Simulation summary

Q: What does B3LYP-D4/C-PCM give for the fifth transition state in the aqueous cleavage of the Si-N bond of SiF3-N(SiH3)2 (a cluster model of silicon nitride) by water (helped by H2PO4⁻) (3 further explicit waters, etchant at 1 mol/L, associative path; at this point: Si-N breaks and H transfer)?
A: The d(Si–N) for the bond to the leaving group is 2.349 Å and the magnitude of the imaginary wavenumber is 173 1/cm.